DFT results

When a neutral missing La atom (v_La) in CaLa2SnN [#123] (supercell of 30 atoms) is calculated with r2SCAN meta-GGA, the N(E) within ~0.4 eV of E_F is 0.338 states/eV per atom.

When a neutral missing vanadium atom (Va_V) in Ag2AuVS4 [#121] (supercell of 32 atoms) is calculated with r2SCAN meta-GGA, the N(E) within ~0.4 eV of E_F is 0.467 states/eV per atom.

When TiMo3Ge7Si [#6] is calculated with MS-B86bl, the N(E) within ~0.4 eV of E_F is 0.407 states/eV per atom.

When a substitutional Cu impurity at the Fe site (Cu_Fe) (13-fold site) in diiron silicide [#189] (on 1 of 18 sublattice sites) is calculated with GGA-PBEsol, the N(E) within ~0.4 eV of E_F is 0.797 states/eV per atom, the spin polarization near the Fermi level is -44.59 %, the total magnetization of the cell is 31.32 μB and the maximum site-projected spin moment is 2.239 μB.

When a neutral Ti-on-Mo antisite in TiMoAlN [P-3m1] (32-atom cell) is calculated with SG4, the N(E) within ~0.4 eV of E_F is 0.534 states/eV per atom.

We ran optB86b-vdW on a substitutional Cd impurity at the Zn site (Cd_Zn) in Mg6IrZn [#139] (on 1 of 9 sublattice sites) and found that its N(E) within ~0.4 eV of E_F is 0.320 states/eV per atom.

We ran r2SCAN-L on a neutral missing Sb atom (v_Sb) (5-fold site) in Hf2SnSb3 [#115] (supercell of 24 atoms) and found that its N(E) within ~0.4 eV of E_F is 0.360 states/eV per atom.

When PtSeTe [#11] is calculated with GGA-PBEsol, the N(E) within ~0.4 eV of E_F is 0.350 states/eV per atom.

We ran SOGGA on a neutral Cu-on-Ga antisite defect (Cu_Ga) in Cu9ZnGa2 [#123] (supercell of 48 atoms) and found that its N(E) within ~0.4 eV of E_F is 0.298 states/eV per atom.

We ran r2SCAN meta-GGA on a substitutional Zr impurity at the Hf site (Zr_Hf) in Hf6CN [#163] (on 1 of 24 sublattice sites) and found that its N(E) within ~0.4 eV of E_F is 0.674 states/eV per atom.

When TiTa2B4 [#71] is calculated with r2SCAN meta-GGA, the N(E) within ~0.4 eV of E_F is 0.182 states/eV per atom.

We ran r2SCAN meta-GGA on Zr3NbC4 [#65] and found that its N(E) within ~0.4 eV of E_F is 0.231 states/eV per atom.